Computed values

1. Cl10HgMg4 (R-3m, #166): r2SCAN+rVV10 hole self-trapping energy 0.45 eV, depth of the self-trapped hole's level 1.24 eV, hole hopping barrier 0.17 eV
2. Br3LaO3Y2 (C2/m, #12): r2SCAN+rVV10 hole self-trapping energy 0.40 eV, depth of the self-trapped hole's level 1.50 eV